First-principles data

compound  symmetry  functional  result
Sc2In3Ga3  Pmmm  r2SCAN meta-GGA  interband ε_2 at 3 eV 13; interband ε_2 at 5 eV 7.6
Rb2MnIr3O12  R-3m  r2SCAN meta-GGA  ρλ along the worst axis 40.3 ×10⁻¹⁶ Ω m²; spin polarisation of the current -10 %